DFT (r2SCAN) predicts that InB₃As₄ in Cm, no. 8 has a mean first-shell distance ⟨R⟩ for the As site of 1.965 Å.
r2SCAN+D3(BJ) predicts that C₁₀H₄As₂S₂ in P2₁/c, no. 14 has a mean first-shell distance ⟨R⟩ for the As site of 1.665 Å.